First-principles data

## Ru(0001) with a quarter monolayer of atomic oxygen adsorbed at hcp hollows in a (2×2) arrangement, O atom (bonded to C; one of 3 alike) of intact adsorbed Cr(CO)6, surface coverage 0.99 nm⁻²
r2SCAN+rVV10 results
remark: at best metastable, as a reacted form is lower
bond length O-C: 1.14 Å
height above the adsorbate-free surface's top heavy atom: 3.1 Å

## clean (-111) face of ZrO2 in the monoclinic phase, O atom (bonded to C, and to Zr of the surface; one of 2 alike) of intact adsorbed CO2, surface coverage 0.75 nm⁻²
r2SCAN+rVV10 results
bond length O-C: 1.27 Å
bond length O-Zr (to the surface): 2.28 Å
height above the adsorbate-free surface's top heavy atom: 1.1 Å

## bare β-Si3N4(10-10), O atom (in C5H7O2; bonded to C, and to Si of the surface; one of 2 alike) of reacted acetylacetone (enol) (split into C5H7O2 (on Si) and H (on N)), coverage 0.76 per nm²
r2SCAN+rVV10 results
remark: other products may be lower
bond length O-C: 1.31 Å
bond length O-Si (to the surface): 1.71 Å
height above the adsorbate-free surface's top heavy atom: 2.0 Å

## clean (-111) face of HfO2 in the monoclinic phase, O atom (in C4H9O; bonded to C, and to Hf of the surface) of reacted tBuOH (split into C4H9O (on Hf) and H (on O)), surface coverage 0.76 nm⁻²
r2SCAN+rVV10 results
remark: other products may be lower
bond length O-C: 1.41 Å
bond length O-Hf (to the surface): 1.95 Å
height above the adsorbate-free surface's top heavy atom: 0.7 Å